Mg2InSbN4 (space group Pmn21) / a learned potential, harmonic, on a structure that the potential relaxed and DFT didn't / MLIP-predicted lowest ω_opt(Γ) (< 0 if imaginary) 91 cm-1 / MLIP highest zone-center phonon frequency without the non-analytical correction 725 cm-1 / phonon ω_min over cell-doubling q (ML potential, < 0 if imaginary) 74 cm-1 / frequency of the most unstable phonon mode with a machine-learned interatomic potential (negative, or 0 if all modes are stable) 0 cm-1 / maximum phonon frequency (machine-learning potential) 780 cm-1 / average vibrational frequency calculated with a machine-learned force field 399 cm-1
Na₃PO₄ (space group Pnma) / a learned potential, harmonic, on a structure that the potential relaxed and DFT didn't / MLIP-predicted lowest ω_opt(Γ) (< 0 if imaginary) 40 cm-1 / phonon ω_min over cell-doubling q (ML potential, < 0 if imaginary) -26 cm-1 / frequency of the most unstable phonon mode with a machine-learned interatomic potential (negative, or 0 if all modes are stable) -34 cm-1 / maximum phonon frequency (machine-learning potential) 1132 cm-1
sodium lanthanum titanium oxide NaLaTi₂O₆ (space group R3̄) / a learned potential, harmonic, on a structure that the potential relaxed and DFT didn't / MLIP-predicted lowest ω_opt(Γ) (< 0 if imaginary) -75 cm-1 / MLIP highest zone-center phonon frequency without the non-analytical correction 878 cm-1 / phonon ω_min over cell-doubling q (ML potential, < 0 if imaginary) -8 cm-1 / frequency of the most unstable phonon mode with a machine-learned interatomic potential (negative, or 0 if all modes are stable) -75 cm-1 / maximum phonon frequency (machine-learning potential) 879 cm-1
lithium chloride LiCl₃ (space group Pnma) / a learned potential, harmonic, on a structure that the potential relaxed and DFT didn't / MLIP-predicted lowest ω_opt(Γ) (< 0 if imaginary) -30 cm-1 / MLIP highest zone-center phonon frequency without the non-analytical correction 547 cm-1 / phonon ω_min over cell-doubling q (ML potential, < 0 if imaginary) -27 cm-1 / frequency of the most unstable phonon mode with a machine-learned interatomic potential (negative, or 0 if all modes are stable) -30 cm-1 / maximum phonon frequency (machine-learning potential) 548 cm-1
CsGe₃NbO₉ (space group R32) / a learned potential, harmonic, on a structure that the potential relaxed and DFT didn't / MLIP-predicted lowest ω_opt(Γ) (< 0 if imaginary) -66 cm-1 / MLIP highest zone-center phonon frequency without the non-analytical correction 988 cm-1 / phonon ω_min over cell-doubling q (ML potential, < 0 if imaginary) -51 cm-1 / frequency of the most unstable phonon mode with a machine-learned interatomic potential (negative, or 0 if all modes are stable) -66 cm-1 / maximum phonon frequency (machine-learning potential) 1009 cm-1
PbCu2SnTe3 (space group Pnma) / a learned potential, harmonic, on a structure that the potential relaxed and DFT didn't / MLIP-predicted lowest ω_opt(Γ) (< 0 if imaginary) -44 cm-1 / MLIP highest zone-center phonon frequency without the non-analytical correction 206 cm-1 / phonon ω_min over cell-doubling q (ML potential, < 0 if imaginary) -44 cm-1 / frequency of the most unstable phonon mode with a machine-learned interatomic potential (negative, or 0 if all modes are stable) -44 cm-1 / maximum phonon frequency (machine-learning potential) 206 cm-1
strontium lanthanum osmium nitride SrLaOs₂N₄ (space group P4/mmm) / a learned potential, harmonic, on a structure that the potential relaxed and DFT didn't / MLIP-predicted lowest ω_opt(Γ) (< 0 if imaginary) 97 cm-1 / MLIP highest zone-center phonon frequency without the non-analytical correction 735 cm-1 / phonon ω_min over cell-doubling q (ML potential, < 0 if imaginary) 52 cm-1 / frequency of the most unstable phonon mode with a machine-learned interatomic potential (negative, or 0 if all modes are stable) 0 cm-1 / maximum phonon frequency (machine-learning potential) 898 cm-1 / average vibrational frequency calculated with a machine-learned force field 339 cm-1
cesium rubidium vanadium oxide Cs₄RbVO₄ (space group I4₁/a), element: Rb / a learned potential, harmonic, on a structure that the potential relaxed and DFT didn't / MLIP-predicted lowest ω_opt(Γ) (< 0 if imaginary) 17 cm-1 / MLIP highest zone-center phonon frequency without the non-analytical correction 817 cm-1 / phonon ω_min over cell-doubling q (ML potential, < 0 if imaginary) -10 cm-1 / frequency of the most unstable phonon mode with a machine-learned interatomic potential (negative, or 0 if all modes are stable) -10 cm-1 / maximum phonon frequency (machine-learning potential) 817 cm-1
ThCl2 (space group R-3m) / PET-MAD, harmonic (on a structure that the potential relaxed and DFT didn't) / MLIP-predicted lowest ω_opt(Γ) (< 0 if imaginary) 152 cm-1 / MLIP highest zone-center phonon frequency without the non-analytical correction 269 cm-1 / phonon ω_min over cell-doubling q (ML potential, < 0 if imaginary) 10 cm-1 / frequency of the most unstable phonon mode with a machine-learned interatomic potential (negative, or 0 if all modes are stable) 0 cm-1 / maximum phonon frequency (machine-learning potential) 271 cm-1 / average vibrational frequency calculated with a machine-learned force field 150 cm-1
IrGdSiH₂ (space group P6₃/mmc), element: H / a learned potential, harmonic, on a structure that the potential relaxed and DFT didn't / MLIP-predicted lowest ω_opt(Γ) (< 0 if imaginary) 95 cm-1 / MLIP highest zone-center phonon frequency without the non-analytical correction 1757 cm-1 / phonon ω_min over cell-doubling q (ML potential, < 0 if imaginary) 55 cm-1 / frequency of the most unstable phonon mode with a machine-learned interatomic potential (negative, or 0 if all modes are stable) 0 cm-1 / maximum phonon frequency (machine-learning potential) 1758 cm-1 / average vibrational frequency calculated with a machine-learned force field 550 cm-1
sodium lithium aluminum fluoride Na₂LiAlF₆ (space group R3̄) / a learned potential, harmonic, on a structure that the potential relaxed and DFT didn't / MLIP-predicted lowest ω_opt(Γ) (< 0 if imaginary) -29 cm-1 / MLIP highest zone-center phonon frequency without the non-analytical correction 616 cm-1 / phonon ω_min over cell-doubling q (ML potential, < 0 if imaginary) 31 cm-1 / frequency of the most unstable phonon mode with a machine-learned interatomic potential (negative, or 0 if all modes are stable) -29 cm-1 / maximum phonon frequency (machine-learning potential) 708 cm-1
barium palladium hydride BaPdH₃ (space group I4/mcm) / a learned potential, harmonic, on a structure that the potential relaxed and DFT didn't / MLIP-predicted lowest ω_opt(Γ) (< 0 if imaginary) 84 cm-1 / MLIP highest zone-center phonon frequency without the non-analytical correction 1379 cm-1 / phonon ω_min over cell-doubling q (ML potential, < 0 if imaginary) -9 cm-1 / frequency of the most unstable phonon mode with a machine-learned interatomic potential (negative, or 0 if all modes are stable) -41 cm-1 / maximum phonon frequency (machine-learning potential) 1380 cm-1
Zr₆RuPb₂ intermetallic (space group P6̄2m), element: Ru / a learned potential, harmonic, on a structure that the potential relaxed and DFT didn't / MLIP-predicted lowest ω_opt(Γ) (< 0 if imaginary) 75 cm-1 / MLIP highest zone-center phonon frequency without the non-analytical correction 200 cm-1 / phonon ω_min over cell-doubling q (ML potential, < 0 if imaginary) 48 cm-1 / frequency of the most unstable phonon mode with a machine-learned interatomic potential (negative, or 0 if all modes are stable) 0 cm-1 / maximum phonon frequency (machine-learning potential) 223 cm-1 / average vibrational frequency calculated with a machine-learned force field 129 cm-1
YSbF₆ (space group Pm) / a learned potential, harmonic, on a structure that the potential relaxed and DFT didn't / MLIP-predicted lowest ω_opt(Γ) (< 0 if imaginary) 78 cm-1 / MLIP highest zone-center phonon frequency without the non-analytical correction 490 cm-1 / phonon ω_min over cell-doubling q (ML potential, < 0 if imaginary) 49 cm-1 / frequency of the most unstable phonon mode with a machine-learned interatomic potential (negative, or 0 if all modes are stable) 0 cm-1 / maximum phonon frequency (machine-learning potential) 567 cm-1 / average vibrational frequency calculated with a machine-learned force field 259 cm-1
magnesium beryllium phosphide Mg₂BeP₂ (space group P3m1) / a learned potential, harmonic, on a structure that the potential relaxed and DFT didn't / MLIP-predicted lowest ω_opt(Γ) (< 0 if imaginary) 104 cm-1 / MLIP highest zone-center phonon frequency without the non-analytical correction 565 cm-1 / phonon ω_min over cell-doubling q (ML potential, < 0 if imaginary) -81 cm-1 / frequency of the most unstable phonon mode with a machine-learned interatomic potential (negative, or 0 if all modes are stable) -105 cm-1 / maximum phonon frequency (machine-learning potential) 607 cm-1
ordered RhSn₀.₅Ge₀.₅ (space group Pmmn) / a learned potential, harmonic, on a structure that the potential relaxed and DFT didn't / MLIP-predicted lowest ω_opt(Γ) (< 0 if imaginary) 48 cm-1 / MLIP highest zone-center phonon frequency without the non-analytical correction 263 cm-1 / phonon ω_min over cell-doubling q (ML potential, < 0 if imaginary) -52 cm-1 / frequency of the most unstable phonon mode with a machine-learned interatomic potential (negative, or 0 if all modes are stable) -52 cm-1 / maximum phonon frequency (machine-learning potential) 286 cm-1
PtSiSb (space group P2₁/c), element: Sb / a learned potential, harmonic, on a structure that the potential relaxed and DFT didn't / MLIP-predicted lowest ω_opt(Γ) (< 0 if imaginary) 77 cm-1 / MLIP highest zone-center phonon frequency without the non-analytical correction 445 cm-1 / phonon ω_min over cell-doubling q (ML potential, < 0 if imaginary) 45 cm-1 / frequency of the most unstable phonon mode with a machine-learned interatomic potential (negative, or 0 if all modes are stable) 0 cm-1 / maximum phonon frequency (machine-learning potential) 445 cm-1 / average vibrational frequency calculated with a machine-learned force field 207 cm-1
lithium lutetium oxide LiLuO₂ (space group I4₁/amd), element: Li / a learned potential, harmonic, on a structure that the potential relaxed and DFT didn't / MLIP-predicted lowest ω_opt(Γ) (< 0 if imaginary) 123 cm-1 / MLIP highest zone-center phonon frequency without the non-analytical correction 540 cm-1 / phonon ω_min over cell-doubling q (ML potential, < 0 if imaginary) 66 cm-1 / frequency of the most unstable phonon mode with a machine-learned interatomic potential (negative, or 0 if all modes are stable) 0 cm-1 / maximum phonon frequency (machine-learning potential) 700 cm-1 / average vibrational frequency calculated with a machine-learned force field 306 cm-1
Ca2Pb7F18 (space group P42/mnm) / a learned potential, harmonic, on a structure that the potential relaxed and DFT didn't / MLIP-predicted lowest ω_opt(Γ) (< 0 if imaginary) 40 cm-1 / MLIP highest zone-center phonon frequency without the non-analytical correction 369 cm-1 / phonon ω_min over cell-doubling q (ML potential, < 0 if imaginary) 26 cm-1 / frequency of the most unstable phonon mode with a machine-learned interatomic potential (negative, or 0 if all modes are stable) 0 cm-1 / maximum phonon frequency (machine-learning potential) 382 cm-1 / average vibrational frequency calculated with a machine-learned force field 177 cm-1
Na4Bi2Te (space group I4/mmm) / PET-MAD, harmonic (on a structure that the potential relaxed and DFT didn't) / MLIP-predicted lowest ω_opt(Γ) (< 0 if imaginary) -59 cm-1 / MLIP highest zone-center phonon frequency without the non-analytical correction 189 cm-1 / phonon ω_min over cell-doubling q (ML potential, < 0 if imaginary) -59 cm-1 / frequency of the most unstable phonon mode with a machine-learned interatomic potential (negative, or 0 if all modes are stable) -59 cm-1 / maximum phonon frequency (machine-learning potential) 203 cm-1
Li3YAg2 (space group P6/mmm), element: Y / PET-MAD, harmonic, on a structure that the potential relaxed and DFT didn't / MLIP-predicted lowest ω_opt(Γ) (< 0 if imaginary) -63 cm-1 / MLIP highest zone-center phonon frequency without the non-analytical correction 494 cm-1 / phonon ω_min over cell-doubling q (ML potential, < 0 if imaginary) -66 cm-1 / frequency of the most unstable phonon mode with a machine-learned interatomic potential (negative, or 0 if all modes are stable) -66 cm-1 / maximum phonon frequency (machine-learning potential) 494 cm-1
LaRe6Ge2 (space group P4/mmm), element: Ge / a learned potential, harmonic, on a structure that the potential relaxed and DFT didn't / MLIP-predicted lowest ω_opt(Γ) (< 0 if imaginary) 92 cm-1 / MLIP highest zone-center phonon frequency without the non-analytical correction 269 cm-1 / phonon ω_min over cell-doubling q (ML potential, < 0 if imaginary) 39 cm-1 / frequency of the most unstable phonon mode with a machine-learned interatomic potential (negative, or 0 if all modes are stable) 0 cm-1 / maximum phonon frequency (machine-learning potential) 280 cm-1 / average vibrational frequency calculated with a machine-learned force field 151 cm-1
calcium platinum silicide CaPt₄Si₄ (space group I4/m), element: Ca / PET-MAD, harmonic (on a structure that the potential relaxed and DFT didn't) / MLIP-predicted lowest ω_opt(Γ) (< 0 if imaginary) -50 cm-1 / MLIP highest zone-center phonon frequency without the non-analytical correction 452 cm-1 / phonon ω_min over cell-doubling q (ML potential, < 0 if imaginary) -55 cm-1 / frequency of the most unstable phonon mode with a machine-learned interatomic potential (negative, or 0 if all modes are stable) -55 cm-1 / maximum phonon frequency (machine-learning potential) 452 cm-1
ThRu₂ intermetallic (space group Fd3̄m) / PET-MAD, harmonic, on a structure that the potential relaxed and DFT didn't / MLIP-predicted lowest ω_opt(Γ) (< 0 if imaginary) 39 cm-1 / MLIP highest zone-center phonon frequency without the non-analytical correction 218 cm-1 / phonon ω_min over cell-doubling q (ML potential, < 0 if imaginary) 29 cm-1 / frequency of the most unstable phonon mode with a machine-learned interatomic potential (negative, or 0 if all modes are stable) 0 cm-1 / maximum phonon frequency (machine-learning potential) 223 cm-1 / average vibrational frequency calculated with a machine-learned force field 108 cm-1